Simulation summary

With PBEsol, we obtain for Ag₂AlGaS₄ [I4̄] (+2.4% biaxial strain in the (001) plane) an energy relative to the unstrained cell of 4.717 meV/atom and a mean in-plane stress, positive in tension of 1.488 GPa.